Simulation summary

crystal	space group	case	method	remark	result	expt.
Cd1 Se1(11-20) surface	P63mc, no. 186	Cd1 Se1 termination above Cd1 Se1, from the bulk band edges	r²SCAN+rVV10	-	electron affinity 5.0 eV	Cd1 Se1 (wurtzite, P63mc): electron affinity = 4.95 eV (300 K)
As4 Ca3 Ge2	P21/c, no. 14	point defect N_{As}, at (0.03, 0.69, 0.22) on a 4e lattice site	r²SCAN with HSE06 band edges	-	transition level above valence band (0/-2) 1.20 eV; transition level below conduction band (0/-2) 0.02 eV	-
Hf2AlC MAX phase	P63/mmc, no. 194	neutral point defect Vac_{C}, C-rich	r²SCAN	-	unrelaxed formation energy 3.69 eV	-
luzonite-type In0.75Ga0.25As	P-43m, no. 215	point defect Si_{Ga}, at the allowed chemical potentials that minimize its formation energy	r²SCAN+rVV10 with HSE06 band edges	-	formation energy with Fermi level in mid gap 0.05 eV	-
zinc-blende ZnTe	-	Na_{i} migration, q=+1	RPA+ on HSE06's orbitals	this method missed its lab check	migration barrier (in all three dimensions) 0.90 eV	-
Al2 Ge1 N4 Zn1	I-42m, no. 121	point defect H_{i}	r²SCAN with HSE06 band edges	-	transition level above valence band (+1/-1) 3.14 eV; transition level below conduction band (+1/-1) 1.09 eV	-
B1 O3 Y1(110) surface	Cmcm, no. 63	O termination above B and Y2BO5	r²SCAN	-	surface energy 0.8 J/m2	-
Cd1 Mg1 Se4 Zn2	I-42m, no. 121	point defect Vac_{Mg}	r²SCAN+rVV10 with HSE06 band edges	further charges may be stable	unpaired electrons (charge +2) 0.00; unpaired electrons (charge 0) 0.00; unpaired electrons (charge -1) 1; unpaired electrons (charge -2) 0.00	-
Cu2ZrSe3	P21/m	-	HSE06	-	calculated layer band gap 1.10 eV	-
SiS2-type BeBr2(110) surface	-	Br termination above Br and 2 Be, from the bulk band edges	HSE06	-	ionization energy 7.8 eV	-
Ca1 O6 Sr1 Ti2(100) surface	Pmc21, no. 26	O termination above Ti, from the bulk band edges	HSE06	-	electron affinity 3.5 eV	-
Br2 Ti1	P-3m1, no. 164	-	r²SCAN+U+rVV10	-	nearest neighbours (Ti–Br) 2.71 Å	-
P4 Si1 Sn1 Zn2	I-4, no. 82	point defect Al_{Zn}, Wyckoff position 2a (0, 0, 0)	r²SCAN with HSE06 band edges	-	transition level above valence band (+1/0) 1.91 eV; transition level below conduction band (+1/0) 0.04 eV	-
Ba1 Sb2 Se4	P21/c, no. 14	point defect Co_{Sb}, at (0.4, 0.03, 0.59) on a 4e lattice site	r²SCAN+rVV10 with HSE06 band edges	-	unpaired electrons (charge 0) 2; unpaired electrons (charge -1) 3; unpaired electrons (charge -2) 2	-
B4 C1	Cm, no. 8	point defect Vac_{C}, 2a site at x = 0.2, y = 0, z = 0.99, growth conditions giving the lowest defect formation energy	r²SCAN with HSE06 band edges	-	formation energy with Fermi level in mid gap 0.71 eV	-
L21 Cu2ZrIn(100) surface	-	a half layer of Cu termination above ZrIn	r²SCAN	-	tensile surface stress averaged over directions 1.7 N/m	-
Cu1 In1 S4 Si1(112) surface	I-4, no. 82	2 S termination above S and, on the other side, S termination above CuInSi	r²SCAN	-	mean surface energy 0.53 J/m²; filled surface states above valence top 0.31 eV; empty surface states below conduction bottom 0.24 eV; mean tensile surface stress averaged over directions 0.1 N/m	-
Ba5 Sb4	Cmce, no. 64	neutral point defect Vac_{Sb}, 8f site at (0, 0.11, 0.61), Sb-rich conditions	r²SCAN+rVV10	-	unrelaxed formation energy 2.63 eV	-
zinc-blende BAs	-	Si_{As}-Vac_{As}	HSE06	Si_As–v_As(-1) can rearrange into a lower defect; v_As(0) can rearrange into a lower defect	binding energy (positive if they attract) (Si_As(-1) + v_As(0) → Si_As–v_As(-1)) 0.17 eV	-
Ge1 Mo1 O4(101) surface	I41md, no. 109	O termination above MoO2	r²SCAN	-	work function 5.2 eV	-
As1 Ba1 Nb1	P4/nmm, no. 129	-	r²SCAN+rVV10	-	exfoliation energy 45.7 meV/Å²; exfoliation energy 124 meV/atom; layer states at Fermi level 0.49 per eV per atom; layer work function 3.09 eV; layer net moment 0.46 μB per formula unit	-
CuCr2O4	I41/amd	(110) surface, ending in Cu over 2 O, from the bulk band edges	HSE06	-	electron affinity 4.3 eV	-
ordered CdSe0.2S0.8	R3m, no. 160	point defect F_{Se}, at the allowed chemical potentials that minimize its formation energy	r²SCAN+rVV10 with HSE06 band edges	-	formation energy with Fermi level in mid gap 0.46 eV	-
Be1 Mg1 S2	I-42d, no. 122	point defect Li_{Mg}	DD-RSH-CAM	-	transition level above valence band (+1/-1) 1.25 eV; transition level below conduction band (+1/-1) 3.75 eV	-
Pd1 S2	Pbca, no. 61	-	r²SCAN+rVV10	-	layer thickness between outermost nuclei 1.29 Å; layer spacing in the crystal 3.76 Å; shortest contact between layers 3.25 Å	-
Ni2 Tb2 Zn1(101) surface	Immm, no. 71	Zn termination above Tb	r²SCAN	-	work function 3.3 eV	-
O2 Zr1	Pca21, no. 29	point defect N_{O}, Wyckoff position 4a (0.13, 0.43, 0.36)	HSE06	further charges may be stable	emission width at 300 K (electron capture at charge 0) 0.68 eV	-
Mn4GaAlC2	P-6m2	(10-11) surface, ending in Mn over C	r²SCAN	-	work function 4.2 eV	-
NiCu	P63/mmc	(10-11) surface, ending in half a plane of Cu over Ni	r²SCAN	-	surface energy 2.0 J/m2	-
Cu2 Ga2 S3 Se1	C2, no. 5	point defect H_{i}, at the allowed chemical potentials that minimize its formation energy	r²SCAN with HSE06 band edges	further charges may be stable	formation energy with Fermi level in mid gap 1.97 eV	-
As1 P1 Si1 Zn1	Cc, no. 9	point defect Dy_{Zn}	HSE06	4f levels left out	transition level above valence band (+1/0) 1.77 eV; transition level below conduction band (+1/0) 0.04 eV	-
Bi2 O3	P21/c, no. 14	hole trapped by its own lattice distortion	r²SCAN	-	trapping energy 0.30 eV; level above valence band 0.97 eV; distortion energy 0.67 eV	-